We ran r²SCAN on the cesium rubidium potassium fluoride Cs₂RbKF₄ [P2/m, no. 10] and found that its electron effective mass along b is 0.44 m₀, its electron effective mass along the a axis is 0.45 m₀ and its effective mass of electrons along the ab-plane normal is 0.50 m₀.
We ran r2SCAN+rVV10 on PbLaO₂(NO₃) [Cm, no. 8] and found that its electron effective mass along b is 2.1 m₀, its effective mass mn* for electrons 17° away from [101] is 5.6 m₀ and its effective mass mn* for electrons 27° away from the c axis is 6.6 m₀.
When the magnesium niobium vanadium oxide Mg₂Nb₂VO₈ [C2/c, no. 15] is calculated with r2SCAN+U, the electron effective mass along a direction 11° from the reciprocal axis c* is 3.0 m₀, the electron mass 11° off the a-axis is 4.5 m₀ and the electron effective mass along b is 11 m₀.
When CdGaSbS [R3m, no. 160] is calculated with r2SCAN+rVV10, the effective mass of conduction electrons within the a–b plane is 0.14 m₀ and the effective mass of electrons along the crystallographic c axis is 0.11 m₀.